Within r²SCAN with half a core hole, the O atom (of those within 4 Å) whose 1s level changes most at an O vacancy (charge 0) in amorphous oxide with a metal composition of In:Ga:Zn = 5:1:3 (remark: such values missed their lab check; a learned potential made the glass; some sites may ionize in a larger cell; some sites aren't minima in HSE06) is found to have a shift of the onset of the O K-edge absorption (relative to the same atom without the defect, mean over 21 sites) of -0.45 eV, a shift of the onset of the O K-edge absorption (relative to the same atom without the defect, lowest of 21 sites) of -1.55 eV, a shift of the onset of the O K-edge absorption (relative to the same atom without the defect, highest of 21 sites) of 0.23 eV, a scatter (1σ) of the shift of the onset of the O K-edge absorption (over 21 sites) of 0.39 eV, a shift of the onset of the O K-edge absorption (relative to the same atom without the defect, mean over the 6 sites where it's bonded to 2 In and 1 Ga) of -0.29 eV and a shift of the onset of the O K-edge absorption (relative to the same atom without the defect, mean over the 5 sites where it's bonded to 3 In and 1 Zn) of -0.53 eV.

Within r²SCAN with half a core hole, an O atom (neighbours Ga at 1.85 Å (which has 4 O), Ga at 1.86 Å (4 O), Ga at 1.93 Å (3 O); 3.13 Å from the defect) at an O vacancy (charge 0; the missing O was bonded to 3 Ga; nearest metals Ga at 1.4 Å, Ga at 1.6 Å, Ga at 2.3 Å, Ga at 3.4 Å and Zn at 3.4 Å) in amorphous Ga-Zn oxide (Ga:Zn = 2:1) (remark: such values missed their lab check; a learned potential made the glass) is found to have a shift of the onset of the O K-edge absorption (relative to the same atom without the defect) of -0.46 eV and a shift of the centroid of the O K-edge absorption (relative to the same atom without the defect) of -0.11 eV.

An O atom (of a hydroxyl; neighbours Zn at 1.96 Å (which has 4 O), In at 2.21 Å (6 O), In at 2.39 Å (6 O); H at 1.009 Å; 1.01 Å from the defect) at interstitial H (charge +1; as a hydroxyl; nearest metals Zn at 2.4 Å, In at 2.6 Å, In at 2.7 Å, In at 2.8 Å and Zn at 2.8 Å) in amorphous In-Zn oxide (In:Zn = 5:1) was studied in LAK with a full core hole on r²SCAN geometries (remark: such values missed their lab check; a learned potential made the glass), where its shift of the onset of the O K-edge absorption (relative to the same atom without the defect) equals 2.36 eV and its shift of the centroid of the O K-edge absorption (relative to the same atom without the defect) equals 1.32 eV.

An O atom (of a hydroxyl; neighbours In at 2.28 Å (which has 6 O), In at 2.41 Å (6 O), In at 2.48 Å (6 O); H at 0.965 Å; 0.97 Å from the defect) at interstitial H (charge +1; as a hydroxyl; nearest metals In at 2.7 Å, Zn at 2.7 Å, Zn at 2.8 Å, In at 2.8 Å and In at 2.9 Å) in amorphous In-Ga-Zn oxide (In:Ga:Zn = 4:1:1) was studied in r²SCAN with a full core hole (remark: such values missed their lab check; a learned potential made the glass), where its shift of the onset of the O K-edge absorption (relative to the same atom without the defect) equals 1.72 eV and its shift of the centroid of the O K-edge absorption (relative to the same atom without the defect) equals 1.07 eV.

Within LAK with a full core hole on r²SCAN geometries, an O atom (of a hydroxyl; neighbours Zn at 2.02 Å (which has 4 O), In at 2.19 Å (6 O), In at 2.25 Å (6 O); H at 1.017 Å; 1.02 Å from the defect) at interstitial H (charge +1; as a hydroxyl; nearest metals Ga at 2.5 Å, In at 2.6 Å, Zn at 2.7 Å, In at 2.8 Å and Ga at 2.8 Å) in amorphous oxide with a metal composition of In:Ga:Zn = 2:3:1 (remark: such values missed their lab check; a learned potential made the glass) is found to have a shift of the onset of the O K-edge absorption (relative to the same atom without the defect) of 1.71 eV and a shift of the centroid of the O K-edge absorption (relative to the same atom without the defect) of 1.42 eV.

A hydroxyl's O at interstitial H (charge +1) in a-Ga2O3 was studied in r²SCAN with a full core hole (remark: such values missed their lab check; a learned potential made the glass; some sites include a lasting rearrangement of the glass), where its shift of the onset of the O K-edge absorption (relative to the same atom without the defect, mean over 31 sites) equals 1.72 eV, its shift of the onset of the O K-edge absorption (relative to the same atom without the defect, lowest of 31 sites) equals 0.84 eV, its shift of the onset of the O K-edge absorption (relative to the same atom without the defect, highest of 31 sites) equals 2.73 eV, its scatter (1σ) of the shift of the onset of the O K-edge absorption (over 31 sites) equals 0.51 eV, its shift of the onset of the O K-edge absorption (relative to the same atom without the defect, mean over the 26 sites where it's bonded to 2 Ga) equals 1.75 eV and its shift of the onset of the O K-edge absorption (relative to the same atom without the defect, mean over the 5 sites where it's bonded to 3 Ga) equals 1.53 eV.

An O atom (of a hydroxyl; neighbours Ga at 1.86 Å (which has 4 O), Ga at 1.96 Å (5 O); H at 0.982 Å; 0.98 Å from the defect) at interstitial H (charge +1; as a hydroxyl; nearest metals Ga at 2.3 Å, Ga at 2.4 Å, Ga at 2.5 Å, Ga at 2.8 Å and Ga at 3.4 Å) in amorphous In-Ga oxide (In:Ga = 1:5) was studied in r²SCAN with half a core hole (remark: such values missed their lab check; a learned potential made the glass; includes a lasting rearrangement of the glass), where its shift of the onset of the O K-edge absorption (relative to the same atom without the defect) equals 1.29 eV and its shift of the centroid of the O K-edge absorption (relative to the same atom without the defect) equals 1.18 eV.

Within r²SCAN with a full core hole, an O atom (neighbours Ga at 1.85 Å (which has 4 O), Zn at 1.91 Å (4 O), In at 2.23 Å (5 O), In at 2.24 Å (6 O); 3.13 Å from the defect) at an O vacancy (charge +2; the missing O was bonded to 1 In and 2 Ga; nearest metals Ga at 1.7 Å, Ga at 2.2 Å, In at 2.3 Å, Zn at 3.1 Å and In at 3.3 Å) in amorphous In-Ga-Zn oxide (In:Ga:Zn = 2:1:1) (remark: such values missed their lab check; a learned potential made the glass; includes a lasting rearrangement of the glass) is found to have a shift of the onset of the O K-edge absorption (relative to the same atom without the defect) of 0.41 eV and a shift of the centroid of the O K-edge absorption (relative to the same atom without the defect) of 0.04 eV.

An O atom (neighbours Ga at 1.81 Å (which has 4 O), Ga at 1.89 Å (5 O), Ga at 2.03 Å (5 O); 2.26 Å from the defect) at an O vacancy (charge +2; the missing O was bonded to 3 Ga; nearest metals Ga at 2.2 Å, Ga at 2.5 Å, Ga at 2.6 Å, Ga at 3.1 Å and Zn at 3.1 Å) in amorphous Ga-Zn oxide (Ga:Zn = 5:1) was studied in r²SCAN with a full core hole (remark: such values missed their lab check; a learned potential made the glass), where its shift of the onset of the O K-edge absorption (relative to the same atom without the defect) equals -0.24 eV and its shift of the centroid of the O K-edge absorption (relative to the same atom without the defect) equals 0.17 eV.

Within r²SCAN with a full core hole, an O atom (neighbours Zn at 1.95 Å (which has 4 O), Zn at 1.96 Å (3 O), Zn at 2.05 Å (3 O), In at 2.13 Å (5 O); 3.35 Å from the defect) at an O vacancy (charge 0; the missing O was bonded to 1 In and 2 Zn; nearest metals Zn at 1.6 Å, In at 1.8 Å, Zn at 2.1 Å, Zn at 3.8 Å and In at 4.0 Å) in a-InGaZnO4 at a low density of 5.24 g/cm³ (remark: such values missed their lab check; a learned potential made the glass) is found to have a shift of the onset of the O K-edge absorption (relative to the same atom without the defect) of -0.07 eV and a shift of the centroid of the O K-edge absorption (relative to the same atom without the defect) of 0.32 eV.

Within r²SCAN with a full core hole, an O atom (neighbours Ga at 1.85 Å (which has 4 O), Zn at 1.97 Å (3 O), Zn at 2.04 Å (5 O), Zn at 2.21 Å (4 O); 2.92 Å from the defect) at an O vacancy (charge 0; the missing O was bonded to 1 Ga and 3 Zn; nearest metals Ga at 1.6 Å, Zn at 1.6 Å, Zn at 2.1 Å, Zn at 2.4 Å and Ga at 3.4 Å) in amorphous In-Ga-Zn oxide (In:Ga:Zn = 1:3:6) (remark: such values missed their lab check; a learned potential made the glass) is found to have a shift of the onset of the O K-edge absorption (relative to the same atom without the defect) of -0.10 eV and a shift of the centroid of the O K-edge absorption (relative to the same atom without the defect) of 0.19 eV.

An O atom (neighbours Zn at 1.89 Å (which has 3 O), Zn at 2.07 Å (4 O), In at 2.17 Å (6 O), In at 2.26 Å (5 O); 2.56 Å from the defect) at an O vacancy (charge +2; the missing O was bonded to 1 In and 3 Zn; nearest metals Zn at 2.2 Å, Zn at 2.2 Å, In at 2.6 Å, Zn at 2.6 Å and Zn at 3.5 Å) in amorphous In-Zn oxide (In:Zn = 1:3) was studied in r²SCAN with a full core hole (remark: such values missed their lab check; a learned potential made the glass), where its shift of the onset of the O K-edge absorption (relative to the same atom without the defect) equals 0.02 eV and its shift of the centroid of the O K-edge absorption (relative to the same atom without the defect) equals 0.22 eV.

Within LAK with a full core hole on r²SCAN geometries, an O atom (neighbours Zn at 1.94 Å (which has 4 O), Zn at 1.95 Å (4 O), Zn at 1.97 Å (3 O), Zn at 2.01 Å (3 O); 2.65 Å from the defect) at an O vacancy (charge 0; the missing O was bonded to 4 Zn; nearest metals Zn at 1.5 Å, Zn at 1.8 Å, Zn at 2.0 Å, Zn at 2.4 Å and Zn at 3.2 Å) in a-In-Zn-O (cation ratio In:Zn = 1:5) (remark: such values missed their lab check; a learned potential made the glass) is found to have a shift of the onset of the O K-edge absorption (relative to the same atom without the defect) of -0.16 eV and a shift of the centroid of the O K-edge absorption (relative to the same atom without the defect) of -0.10 eV.

Within r²SCAN with half a core hole, an O atom (neighbours Ga at 1.85 Å (which has 4 O), In at 2.14 Å (5 O), In at 2.18 Å (5 O); 2.61 Å from the defect) at an O vacancy (charge 0; the missing O was bonded to 3 In and 1 Ga; nearest metals In at 1.5 Å, In at 2.4 Å, Ga at 2.5 Å, In at 2.6 Å and In at 2.8 Å) in a-In-Ga-O (cation ratio In:Ga = 3:1) (remark: such values missed their lab check; a learned potential made the glass; it may ionize in a larger cell; includes a lasting rearrangement of the glass) is found to have a shift of the onset of the O K-edge absorption (relative to the same atom without the defect) of -0.03 eV and a shift of the centroid of the O K-edge absorption (relative to the same atom without the defect) of -0.18 eV.

An O atom (of a hydroxyl; neighbours In at 2.24 Å (which has 6 O), In at 2.28 Å (6 O), In at 2.34 Å (6 O); H at 0.996 Å; 1.0 Å from the defect) at interstitial H (charge +1; as a hydroxyl; nearest metals Zn at 2.4 Å, In at 2.5 Å, In at 2.6 Å, In at 2.7 Å and In at 3.0 Å) in amorphous oxide with a metal composition of In:Ga:Zn = 5:1:6 was studied in LAK with a full core hole on r²SCAN geometries (remark: such values missed their lab check; a learned potential made the glass; the structure isn't a minimum in HSE06), where its shift of the onset of the O K-edge absorption (relative to the same atom without the defect) equals 1.96 eV and its shift of the centroid of the O K-edge absorption (relative to the same atom without the defect) equals 1.26 eV.

Within r²SCAN with a full core hole, an O atom (neighbours Zn at 2.13 Å (which has 4 O), In at 2.16 Å (6 O), In at 2.16 Å (5 O), In at 2.24 Å (6 O); 1.73 Å from the defect) at an O vacancy (charge +2; the missing O was bonded to 3 In and 1 Zn; nearest metals Zn at 2.0 Å, In at 2.4 Å, In at 2.5 Å, In at 2.6 Å and In at 3.3 Å) in amorphous In-Zn oxide (In:Zn = 2:1) (remark: such values missed their lab check; a learned potential made the glass) is found to have a shift of the onset of the O K-edge absorption (relative to the same atom without the defect) of 0.17 eV and a shift of the centroid of the O K-edge absorption (relative to the same atom without the defect) of -0.53 eV.